Computed values

At the Ziman's formula (on r2SCAN's electron-phonon coupling, with PBEsol's spin-orbit correction) level, LuPd₂Au₂ (Cmmm, orthorhombic) (spin-orbit: if heavy) shows a rise of the phonon-limited resistivity with temperature at 300 K in r2SCAN, with any correction for spin-orbit coupling of 0.345 % per K. According to r2SCAN meta-GGA, Pt₁₆Sn₁₆S₁₅ (P1, triclinic) has a shear modulus of 58 GPa and a Young's modulus of 150 GPa. According to r2SCAN meta-GGA, SrWSiN₄ (Pca2₁, orthorhombic) has a density of 5.22 g/cm³, an energy above competing phases of 9 meV/atom and a cohesive energy of 5.88 eV/atom. At the r2SCAN meta-GGA level, MnFeNi₂B₄ (Pmm2, orthorhombic) shows a shear modulus of 152 GPa and a Young's modulus of 380 GPa. According to HSEsol, ScAlTeO₆ (P4₂nm, tetragonal) has a volume of 10.4 Å³ per atom. At the r2SCAN+rVV10, harmonic level, CsAg₃Hg₂SnAs₄Te₂Se₁₀ (C2, monoclinic) (element: Cs) shows a root-mean-square displacement of Cs along one axis at 298 K by r2SCAN of 0.249 Å. According to r2SCAN meta-GGA, the (10-1) surface of Cs3LiHfO4 (P21/m) has a surface energy of 0.25 J/m². According to r2SCAN meta-GGA, CsTlBa₂V₂O₈ (P3, trigonal) has a calculated band gap of 3.81 eV. At the AMSET without the carriers' screening of phonons (r2SCAN's bands fitted to HSE06's, with spin-orbit coupling) level, Ba4ZnGa12Ge4P6 (I-43m) (temperature: 600, bands: hse06, carriers: electrons, doping: 19) shows a mobility of electrons at 600 K by AMSET of 34 cm²/(V s), a mobility of electrons at 600 K by AMSET along the second-best axis of 34 cm²/(V s), a share of polar phonons in the pure crystal's scattering of electrons at 600 K of 99 %, a rate at which polar phonons scatter electrons in the pure crystal at 600 K of 85.0 per ps, a mobility with 10¹⁹ electrons per cm³ at 600 K by AMSET of 32 cm²/(V s) and a conductivity with 10¹⁹ electrons per cm³ at 600 K by AMSET of 51 S/cm. At the Meep, on r2SCAN with the gap of HSE06 level, TaRuBi (F4̄3m, cubic) shows a wire-grid extinction ratio at 365 nm of 45.3 dB and a wire-grid transmittance at 365 nm of 61 %. At the r2SCAN meta-GGA level, Zr7TaN8 (P63/mmc) shows a bulk modulus of 270 GPa. At the DD-RSH-CAM with spin-orbit coupling level, Be₃AlPSe₃ (Pmc2₁, orthorhombic) shows a calculated band gap of 3.77 eV. At the PBEsol, from the optical spectrum level, Li2Au2SnSb (P-4m2) (wavelength: 633, thickness: 10) shows a plasma energy of the free electrons of 5.69 eV. At the r2SCAN meta-GGA level, EuTa₂WS₆ (Amm2, orthorhombic) shows a volume of 21.0 Å³ per atom. According to r2SCAN with the coupling to phonons, YSc₂Se₃ (P3̄m1, trigonal) has a Sommerfeld coefficient γ in r2SCAN of 17.28 mJ/(mol K²). At the r2SCAN meta-GGA level, YNbN₂ (P6₃/mmc, hexagonal) shows an energy of formation of -1.65 eV per atom.